cubic ZrCoNiIn (F-43m) by r2SCAN meta-GGA → mean Bader charge (Zr) 1.46 e, mean Bader charge (Co) -0.59 e, mean Bader charge (Ni) -0.82 e, mean Bader charge (In) -0.05 e
C2HO2Br3 (C2/c) by r2SCAN+rVV10 → mean Bader charge (C) 0.88 e, mean Bader charge (H) 0.66 e, mean Bader charge (O) -1.23 e, mean Bader charge (Br) 0.01 e
CoNi12Ga3 (P4/mmm) by r2SCAN meta-GGA → mean Bader charge (Co) 0.25 e, mean Bader charge (Ni) -0.13 e, mean Bader charge (Ga) 0.45 e
orthorhombic Tb3CrSe6 (Pnnm) by r2SCAN meta-GGA → mean Bader charge (Tb) 1.87 e, mean Bader charge (Cr) 1.28 e, mean Bader charge (Se) -1.15 e
tetragonal Sr2Ir4SnAs3 (P-4m2) by r2SCAN meta-GGA → mean Bader charge (Sr) 1.40 e, mean Bader charge (Ir) -0.81 e, mean Bader charge (Sn) 0.74 e, mean Bader charge (As) -0.10 e
tetragonal V3W (P4/mmm) by r2SCAN meta-GGA → mean Bader charge (V) 0.41 e, mean Bader charge (W) -1.24 e
hexagonal Y6RuSn2 (P-62m) by r2SCAN meta-GGA → mean Bader charge (Y) 1.38 e, mean Bader charge (Ru) -3.52 e, mean Bader charge (Sn) -2.38 e
tetragonal KSn (I41/acd) by r2SCAN meta-GGA → mean Bader charge (K) 0.75 e, mean Bader charge (Sn) -0.75 e
orthorhombic SmRuGe (Pnma) by r2SCAN meta-GGA → mean Bader charge (Sm) 1.42 e, mean Bader charge (Ru) -0.92 e, mean Bader charge (Ge) -0.50 e
orthorhombic Mg14CoVO16 (Pmmm) by r2SCAN+U → mean Bader charge (Mg) 1.74 e, mean Bader charge (Co) 1.31 e, mean Bader charge (V) 1.46 e, mean Bader charge (O) -1.70 e
A15 Zr3Au by r2SCAN meta-GGA → mean Bader charge (Zr) 0.79 e, mean Bader charge (Au) -2.38 e
Sr2Pd2ZnGa (Ibam) by r2SCAN meta-GGA → mean Bader charge (Sr) 1.31 e, mean Bader charge (Pd) -1.42 e, mean Bader charge (Zn) 0.06 e, mean Bader charge (Ga) 0.16 e